{"compound": "SnNb2O6", "space_group": "C2/c", "system": "-3.6% uniaxial strain along [100]", "method": "r2SCAN+D3(BJ)", "lowest zone-centre optic mode frequency (negative when imaginary) [cm-1]": 65.94, "direction-averaged optical dielectric constant": 6.341, "isotropically averaged refractive index n(λ → ∞)": 2.518}
{"compound": "orthorhombic HfVWSi₆", "space_group": "Fmm2, No. 42", "method": "r2SCAN-L", "electronic DOS in a window of about ±0.2 eV centered on the Fermi energy [states/eV per atom]": 0.241}
{"compound": "TaNb2N3", "space_group": "P-62c", "method": "HISS", "electronic DOS in a window of about ±0.4 eV centered on the Fermi energy [states/eV per atom]": 0.083, "ω_max(Γ) of the simulation cell [cm-1]": 721.5, "ΔE_mix vs. P6̄2m TaN and P6̄2m NbN [meV/atom]": -5.636}
{"compound": "tetragonal Sr₂AuO₄", "space_group": "I4/mmm, No. 139", "method": "r²SCAN", "ΔE_f [eV atom⁻¹]": -1.83}
{"compound": "orthorhombic LaGe₅", "space_group": "Immm, No. 71", "system": "+1.5% biaxial strain in the (100) plane", "method": "PET-OMat-S (machine-learned potential)", "volume [Å³ per atom]": 22.0}
{"compound": "tetragonal LiCd₂GaS₄", "space_group": "I4̄2m, No. 121", "method": "PET-OMat-S (machine-learned potential)", "remark": "without LO-TO splitting", "highest optical phonon frequency at Γ [cm-1]": 323}
{"compound": "orthorhombic Be₂Cd₃STe₄", "space_group": "Imm2, No. 44", "method": "HSE", "calculated energy gap [eV]": 1.80}
{"compound": "trigonal ordered Hf₀.₅Zr₀.₅Se₁.₅Te₀.₅", "space_group": "P3m1, No. 156", "method": "rVV10", "volume [Å³ per atom]": 27.2}
{"compound": "VMn3Ge2C2", "space_group": "P3m1", "method": "r²SCAN", "volume [Å³ per atom]": 11.3}
{"compound": "AgTlTe", "space_group": "P4/nmm", "method": "GGA-PBEsol", "remark": "without LO-TO splitting", "highest optical phonon frequency at Γ [cm-1]": 112}
{"compound": "monoclinic RbNa₂Sc₃S₆", "space_group": "Cm, No. 8", "method": "r²SCAN", "remark": "without LO-TO splitting", "highest optical phonon frequency at Γ [cm-1]": 348}
{"compound": "tetragonal HgPbS₂", "space_group": "P4̄m2, No. 115", "system": "at 1 GPa", "method": "LDA", "calculated energy gap [eV]": 0.30}
{"compound": "K2CuCl", "space_group": "Cmcm", "method": "PET-MAD-S 1.6 (machine-learned potential)", "bulk modulus B_0 [GPa]": 15}
{"compound": "triclinic AsCl₂Br", "space_group": "P1, No. 1", "method": "r2SCAN+D3(BJ)", "volume [Å³ per atom]": 32.1}
{"compound": "Ti3Ni2Au3", "space_group": "P-62m", "method": "EAM (force field)", "remark": "doubtful: it relaxed to a cell whose proportions differ from the given one's by over 8%", "lowest zone-centre optic mode frequency (negative when imaginary) [cm-1]": 44.18}
{"compound": "Ca3SSe2", "space_group": "P-3m1", "system": "at 1 GPa", "method": "optPBE-vdW", "calculated energy gap [eV]": 2.12}